Computed values

With r²SCAN, we obtain for He bound to the Si vacancy in VSi₂ in P6₂22, No. 180 (7 Si and 5 V around the helium atom) (remark: not checked against measurements) a binding energy Eb between the vacancy and the He interstitial (zero-point vibrations omitted, positive if binding is favourable) of 3.22 eV and a binding energy Eb between the vacancy and the He interstitial (zero-point vibrations included, positive if binding is favourable) of 3.26 eV.
Calculations on He trapped at a vacancy of Ru in Ru2Al3 in I4/mmm (He next to 9 Al and 5 Ru) with PBEsol on rescaled r2SCAN geometries (remark: not checked against measurements) yield a binding energy Eb between the vacancy and the He interstitial (zero-point vibrations omitted, positive if binding is favourable) of 2.66 eV and a He–vacancy binding energy (relative to interstitial He, positive for attraction, with r2SCAN ZPE correction) of 2.67 eV.
With PBEsol on rescaled r2SCAN geometries, we obtain for He bound to the Si vacancy in Pd₂Si in P6̄2m, No. 189 (minimum-energy V_Si site, He neighbors: 9 Pd) (remark: not checked against measurements) a binding energy Eb between the vacancy and the He interstitial (zero-point vibrations omitted, positive if binding is favourable) of 1.30 eV and a He–vacancy binding energy (relative to interstitial He, positive for attraction, with r2SCAN ZPE correction) of 1.31 eV.
Calculations on He bound to the W vacancy in WC in P6̄m2, No. 187 (6 C and 8 W around the helium atom) with RPBE on rescaled r2SCAN geometries (remark: not checked against measurements) yield a binding energy Eb between the vacancy and the He interstitial (zero-point vibrations omitted, positive if binding is favourable) of 4.06 eV and a He–vacancy binding energy (relative to interstitial He, positive for attraction, with r2SCAN ZPE correction) of 4.08 eV.
Calculations on He trapped at a vacancy of O in RuO2 in P42/mnm (He next to 3 Ru and 1 O) with PBEsol on rescaled r2SCAN geometries (remark: not checked against measurements; run without spin, though r2SCAN would give the crystal moments) yield a binding energy Eb between the vacancy and the He interstitial (zero-point vibrations omitted, positive if binding is favourable) of 1.15 eV.